Task: estimate the r²SCAN+U result for rhombohedral Ni$_{17}$O$_{24}$Se$_2$Zn in R$\bar{3}$m, rhombohedral.
Answer: compression modulus 131 GPa

Q: What does r²SCAN+U give for triclinic CsNO$_{26}$SbTaW$_6$ in P1, triclinic?
A: The compression modulus is 115 GPa.

Q: What does r²SCAN+rVV10 give for rhombohedral AsCdIn$_3$Se$_4$ in R3m, rhombohedral?
A: The compression modulus is 27 GPa.

Task: estimate the r2SCAN result for orthorhombic Lu$_2$O$_3$Sc in Pmmn, orthorhombic.
Answer: compression modulus 128 GPa